First-principles data

At the rev-vdW-DF2 level, the decomposition of adsorbed Mo((CH3)3CN)2Cl2 into Mo(CH3C(CH2)(CH3)N)((CH3)3CN)Cl2* plus H* on molybdenum ((110) facet) preloaded with 14.3 Zn per square nanometre (slab area 1.75 × 10⁻¹⁴ cm² per cell) (remark: this method missed its lab check on clean surfaces' barriers; the clean surface was searched harder than the layer) shows an energy of the transition state less that on the clean surface, both relative to the gas of 5.18 eV.
At the rev-vdW-DF2 level, the reaction Ru(acac)2(CO)2* → Ru(acac)(CO)2* + acac* on Al-terminated RuAl(100) precovered with 4.3 C2H5 per nm² (1.61 nm² cell, acac: acetylacetonate) (remark: this method missed its lab check on clean surfaces' barriers; the clean surface was searched harder than the layer; only an estimate, as no saddle converged; it binds differently on the clean surface) shows an energy of the transition state less that on the clean surface, both relative to the gas of 2.59 eV.
At the optB88-vdW//rev-vdW-DF2 level, decomposition of Si3H8* to SiH3SiH2SiH2* + H* on Co/Si-terminated CoSi(100) preloaded with 1.9 (Cp)/nm² (slab area 1.56 × 10⁻¹⁴ cm² per cell) (remark: the same calculation in rev-vdW-DF2 missed its lab check on clean surfaces' barriers; the clean surface's cell may differ in width; the clean surface's value is doubtful) shows an energy of the transition state less that on the clean surface, both relative to the gas of 0.41 eV.
At the RPBE//rev-vdW-DF2 level, the reaction Ru(C6H6)(chd)* → Ru(cyclo[CH2CHCHCHCHCH])(C6H6)* + H* on Ru(0001) precovered with 7.5 CO per nm² (1.59 nm² cell, chd: 1,3-cyclohexadiene) shows an energy of the transition state less that on the clean surface, both relative to the gas of 0.19 eV.
According to RPBE//rev-vdW-DF2, the Si2Cl6* → 2 SiCl3* step on TiSi2(111) (C54 phase, Si-terminated) at a precoverage of 1.7 C6H6 per nm² (slab area 1.82 × 10⁻¹⁴ cm² per cell) (remark: only an estimate, as no saddle converged; the clean surface's cell may differ in width; the clean surface's value is doubtful) has an energy of the transition state less that on the clean surface, both relative to the gas of -0.19 eV.
According to optB88-vdW//rev-vdW-DF2, Rh(CH2CHCH2)3* → Rh(CH2CHCH2)2* + CH2CHCH2* on NH-precovered Rh(211) (7.9 NH/nm²) (slab area 1.78 × 10⁻¹⁴ cm² per cell) (remark: the same calculation in rev-vdW-DF2 missed its lab check on clean surfaces' barriers; the clean surface's value is doubtful) has an energy of the transition state less that on the clean surface, both relative to the gas of 2.27 eV.
At the optB88-vdW//rev-vdW-DF2 level, the reaction Ni(Me-amd)2* → Ni(Me-amd)* + Me-amd* on Al/Ni-terminated NiAl(110) precovered with 7.3 CH3 per nm² (1.64 nm² cell, Me-amd: N,N'-dimethylacetamidinate) (remark: the same calculation in rev-vdW-DF2 missed its lab check on clean surfaces' barriers; it binds differently on the clean surface) shows an energy of the transition state less that on the clean surface, both relative to the gas of 2.22 eV.
At the r²SCAN+rVV10//rev-vdW-DF2 level, the reaction AlCl3* → AlCl2* + Cl* on Al/Sc-terminated Al3Sc(111) precovered with 2.5 acac per nm² (2.03 nm² cell, acac: acetylacetonate) (remark: the same calculation in rev-vdW-DF2 missed its lab check on clean surfaces' barriers; the barrier may be too high, as the path starts above the reactants' lowest state; the clean surface's cell may differ in width) shows an energy of the transition state less that on the clean surface, both relative to the gas of 0.63 eV.
At the rev-vdW-DF2 level, the splitting of SiH3N(CH3)2* into N(CH3)2* and SiH3* on the silicon-terminated (110) face of Mo3Si already carrying 7.4 adsorbed bromine atoms per square nanometer (slab area 1.35 × 10⁻¹⁴ cm² per cell) (remark: this method missed its lab check on clean surfaces' barriers; it binds differently on the clean surface) shows an energy of the transition state less that on the clean surface, both relative to the gas of 3.50 eV.
According to RPBE//rev-vdW-DF2, the reaction N2H4* → 2 NH2* on Ir(111) precovered with 2.5 Me-amd per nm² (1.61 nm² cell, Me-amd: N,N'-dimethylacetamidinate) (remark: the clean surface's cell may differ in width) has an energy of the transition state less that on the clean surface, both relative to the gas of 0.82 eV.
At the rev-vdW-DF2 level, the reaction TiCpCl3* → TiCpCl2* + Cl* on Al-terminated γ-TiAl(110) precovered with 7.3 CH3 per nm² (slab area 1.37 × 10⁻¹⁴ cm² per cell) (remark: this method missed its lab check on clean surfaces' barriers; the surface itself rearranges; counts from the reactant's rearranged layer; the clean surface's value is doubtful) shows an energy of the transition state less that on the clean surface, both relative to the gas of 0.99 eV.
At the RPBE//rev-vdW-DF2 level, the reaction Ni(CH2CHCH2)(Cp)* → Ni(CH2CHCH2)* + (Cp)* on Ni/Si-terminated NiSi(111) precovered with 7.8 Ni per nm² (1.16 nm² cell) (remark: the clean surface was searched harder than the layer; only an estimate, as no saddle converged; it binds differently on the clean surface; the clean surface's value is doubtful) shows an energy of the transition state less that on the clean surface, both relative to the gas of -1.34 eV.
According to optB88-vdW//rev-vdW-DF2, the surface reaction HCl(a) → Cl(a) + H(a) over Si-terminated IrSi(011) (cell axes b < a < c) precovered by F at 12.7 per nm² (slab area 1.57 × 10⁻¹⁴ cm² per cell) (remark: the same calculation in rev-vdW-DF2 missed its lab check on clean surfaces' barriers; the layer has a lower arrangement that the search missed; the surface itself rearranges; counts from the reactant's rearranged layer; the search may have missed a lower arrangement of the layer; may include a further rebuilding of the surface; the layer is metastable; only an estimate, as no saddle converged) has an energy of the transition state less that on the clean surface, both relative to the gas of 0.25 eV.
At the rev-vdW-DF2 level, the dissociation of adsorbed HI into adsorbed H and I on the Si-terminated (112) surface of tetragonal WSi2 at an initial oxygen coverage of 14.5 atoms/nm² (slab area 1.24 × 10⁻¹⁴ cm² per cell) (remark: this method missed its lab check on clean surfaces' barriers; the layer has a lower arrangement that the search missed; the barrier may be too high, as the path starts above the reactants' lowest state; the surface itself rearranges; the layer rearranges into a higher form than its reference, and a lower one may exist; may include a further rebuilding of the surface; the clean surface's value is doubtful) shows an energy of the transition state less that on the clean surface, both relative to the gas of 1.92 eV.
According to RPBE//rev-vdW-DF2, the reaction Co(acac)2* → Co(CH3C(O)CHC(CH2)O)(acac)* + H* on Si-terminated CoSi2(111) precovered with 2.7 acac per nm² (1.49 nm² cell, acac: acetylacetonate) (remark: the barrier may be far too high, as the path may not begin at the reactant's lowest pose; the surface itself rearranges; the layer rearranges into a higher form than its reference, and a lower one may exist; the search may have missed a lower arrangement of the layer; it binds differently on the clean surface) has an energy of the transition state less that on the clean surface, both relative to the gas of 1.83 eV.
At the RPBE//rev-vdW-DF2 level, SiH4* + F* → SiH3* + HF* on Si-terminated TaSi2(10-12) with a F precoverage of 15.7 per nm² (slab area 1.53 × 10⁻¹⁴ cm² per cell) (remark: the layer has a lower arrangement that the search missed; the surface itself rearranges; the layer rearranges into a lower form than its reference; the search may have missed a lower arrangement of the layer; may include a further rebuilding of the surface; a lower path, on which other bonds change too, may exist; it binds differently on the clean surface) shows an energy of the transition state less that on the clean surface, both relative to the gas of 1.31 eV.